Simulation summary

* TiB2 (titanium boride) (P6/mmm, No. 191), interstitial N diffusion: PBEsol on rescaled r2SCAN geometries (remark: not checked against measurements; one hop wasn't confirmed by a DFT saddle, so a barrier may be higher; reaching this path from the most stable site may cost more) migration barrier for diffusion within the (001) plane (without zero-point energy) 0.51 eV, migration barrier for diffusion within the (001) plane (with zero-point energy from r2SCAN) 0.48 eV
* NbAl3 intermetallic (I4/mmm, No. 139), interstitial B diffusion: PBEsol on rescaled r2SCAN geometries (remark: not checked against measurements) migration barrier for diffusion within the (001) plane (without zero-point energy) 2.21 eV, migration barrier for diffusion within the (001) plane (with zero-point energy from r2SCAN) 2.16 eV
* Ru2Al3 intermetallic (I4/mmm, No. 139), interstitial P diffusion: PBEsol on rescaled r2SCAN geometries (remark: not checked against measurements) migration barrier for diffusion within the (001) plane (without zero-point energy) 1.25 eV, migration barrier for diffusion within the (001) plane (with zero-point energy from r2SCAN) 1.23 eV
* HfB2 (hafnium boride) (P6/mmm, No. 191), interstitial N diffusion: PBEsol on rescaled r2SCAN geometries (remark: not checked against measurements; a lower path may have been missed) migration barrier for diffusion within the (001) plane (without zero-point energy) 1.21 eV, migration barrier for diffusion within the (001) plane (with zero-point energy from r2SCAN) 1.19 eV
* WSi2 (I4/mmm), C migration by the interstitial mechanism: r2SCAN+rVV10 on rescaled r2SCAN geometries (remark: not checked against measurements) migration barrier for diffusion within the (001) plane (without zero-point energy) 0.82 eV, migration barrier for diffusion within the (001) plane (with zero-point energy from r2SCAN) 0.79 eV
* TiAlN2 (titanium aluminum nitride) (I41/amd, No. 141), interstitial Cl diffusion, at rest Cl takes a site of N and pushes that atom out: PBEsol on rescaled r2SCAN geometries (remark: not checked against measurements; the small cell strains the interstitial, raising its energy; the small cell strains the saddle, raising its energy; a lower path may have been missed; by separate channels that join only at a higher energy) migration barrier for diffusion within the (001) plane (without zero-point energy) 3.60 eV, migration barrier for diffusion within the (001) plane (with zero-point energy from r2SCAN) 3.59 eV
* NbSi2 (niobium silicide) (P6222, No. 180), interstitial B diffusion: r2SCAN+rVV10 on rescaled r2SCAN geometries (remark: not checked against measurements; by separate channels that join only at a higher energy) migration barrier for diffusion within the (001) plane (without zero-point energy) 2.25 eV, migration barrier for diffusion within the (001) plane (with zero-point energy from r2SCAN) 2.22 eV
* NiSi (nickel silicide) (Pnma, No. 62), interstitial B diffusion: PBEsol on rescaled r2SCAN geometries (remark: not checked against measurements; one hop wasn't confirmed by a DFT saddle, so a barrier may be higher) migration barrier for diffusion within the (001) plane (without zero-point energy) 1.18 eV, migration barrier for diffusion within the (001) plane (with zero-point energy from r2SCAN) 1.16 eV